1. Lu$_3$IrCo$_2$ (P$\bar{3}$m1, No. 164): GAM calculated bandgap 0.0 eV
2. Li$_3$TaSSe$_3$ (R3m, No. 160): DFT-HSE06 calculated bandgap 3.7 eV
3. Mo$_2$Re$_2$S$_3$Te$_5$ (P3m1, No. 156), at 1 GPa: HSE03 calculated bandgap 0.0 eV
4. K$_2$CaPbI$_6$ (Fm$\bar{3}$m, No. 225): DFT-HSE06 calculated bandgap 3.8 eV
5. MgHCl (P63/mmc), +0.75% biaxial strain in the (11-20) plane: DFT-PBEsol calculated bandgap 2.8 eV
6. Zr$_2$TiPtS$_8$ (P2/m, No. 10): HSE06+D3 calculated bandgap 1.3 eV
7. CuNiS$_2$ (P6$_3$/mmc, No. 194): DFT-HSE06 calculated bandgap 0.0 eV
8. Ca2HfTiO6 (P4/mbm): DD-RSH-CAM calculated bandgap 5.0 eV
9. WRu$_4$NiAl$_2$ (R$\bar{3}$m, No. 166), -1.2% biaxial strain in the (10-10) plane: DFT-HSE06 calculated bandgap 0.0 eV
10. Hg$_5$ZnSe$_3$Te$_3$ (P3m1, No. 156): PBE0 calculated bandgap 0.5 eV
11. BaB2HfO6 (R-3): WC calculated bandgap 4.8 eV
12. C$_{10}$H$_6$O$_6$ (C2/c, No. 15), at 6 GPa: DD-PBE0 calculated bandgap 4.0 eV
13. La$_2$SnN$_2$Se$_2$ (I4/mmm, No. 139): HSE12 calculated bandgap 1.5 eV
14. hexagonal HfB$_2$: SCAN calculated bandgap 0.0 eV [observed: band gap = 0 eV (a metal, no gap)]
15. CsCa$_2$BiO$_5$ (Immm, No. 71): DFT-HSE06 (remark: doubtful: two programs disagree under PBEsol) calculated bandgap 2.9 eV
16. Sr$_2$CdH$_6$ (P$\bar{3}$m1, No. 164), on the lattice of Sr2MgH6: DFT-HSE06 calculated bandgap 1.9 eV
17. α-SeO$_2$, +4.5% shear strain between [110] and [001]: B3LYP calculated bandgap 5.3 eV
18. Sr$_4$Hf$_3$O$_{10}$ (I4/mmm, No. 139), +1% biaxial strain in the (110) plane, other dimensions held: DFT-r2SCAN calculated bandgap 4.3 eV
19. NaTlAu2I4 (I222): DFT-HSE06 calculated bandgap 3.4 eV
20. In5P2Bi2Sb (C2): DFT-HSE06 calculated bandgap 0.0 eV
21. BeHgZn₃Se₅ (C2, monoclinic), ordering with C2 symmetry, 50% of pairs unlike: DFT-PBEsol (remark: doubtful: it relaxed to a cell whose proportions differ from the given one's by over 8%) calculated bandgap 1.0 eV
22. SnGeSi6 (C2), C2 order: EV93 calculated bandgap 0.8 eV
23. Sc$_3$TaCo$_4$ (P4/mmm, No. 123): PBEsol+DMFT calculated bandgap 0.0 eV
24. PbHg$_4$S$_5$ (I4/mmm, No. 139), at 2 GPa: DFT (LDA) calculated bandgap 0.0 eV
25. La2V2Si3 (C2/m): rMS-RPBEl calculated bandgap 0.0 eV
26. CdMg3O4 (R-3m): DFT-HSE06 calculated bandgap 3.9 eV
27. Ba2Cu4Sn3Bi (P-4m2): HISS calculated bandgap 0.0 eV
28. Y$_4$Bi$_2$Se$_9$ (P$\bar{1}$, No. 2): GW (G₀W₀@r²SCAN) calculated bandgap 2.5 eV
29. C7H9N (Fdd2), at 1.5 GPa: DD-r²SCANH calculated bandgap 6.9 eV
30. LaPt3Ge (P4mm): HISS calculated bandgap 0.0 eV
31. C$_{14}$H$_4$S$_{12}$ (P$\bar{1}$, No. 2): DFT (LDA) calculated bandgap 0.9 eV
32. CdHfO$_3$ (R$\bar{3}$, No. 148): DFT-HSE06 calculated bandgap 4.6 eV